We ran r2SCAN+rVV10 on VSbO2F6 (space group P-1) and found that its electron occupation of the 3d subshell per vanadium atom is 2.8, its band center ε_3d − E_VBM of occupied V states is -3.16 eV, its electron occupation of the 5s subshell per antimony atom is 0.6, its band center ε_5s − E_VBM of occupied Sb states is -7.38 eV, its electron occupation of the 5p subshell per antimony atom is 0.8 and its band center ε_5p − E_VBM of occupied Sb states is -4.20 eV.
We ran r2SCAN meta-GGA on ordered W0.5Mo0.5Cr7 (space group P4/mmm) and found that its electron occupation of the 5d subshell per tungsten atom is 5.0, its occupied W 5d band center relative to the Fermi level is -2.86 eV, its electron occupation of the 4d subshell per molybdenum atom is 5.3, its occupied Mo 4d band center relative to the Fermi level is -2.85 eV, its electron occupation of the 3d subshell per chromium atom is 5.0 and its occupied Cr 3d band center relative to the Fermi level is -2.50 eV.